Calculated properties

the In3Te (110) surface (space group Pnma) (slab thickness = 8.8 Å) was studied in r²SCAN (remark: doubtful), where its density of states within about 0.2 eV of the Fermi level equals 0.205 states/eV per atom.